DFT results

formula	space group	system	theory	VBM depth below vacuum [eV]
cadmium mercury zinc sulfide CdHg2Zn2S5	R3m	(11-20)-oriented surface, 6.0-Å-thick slab	PBEsol+D3(BJ)	5.91
BaSiTe3	P-1	(100)-oriented surface, 16.9-Å-thick slab	r2SCAN	4.85
Hg3STe2	Imm2	(100)-oriented surface, 6.7-Å-thick slab	HSE06	5.56
Mg2MnI6	P-31m	sheet, 2 layers	LDA	6.17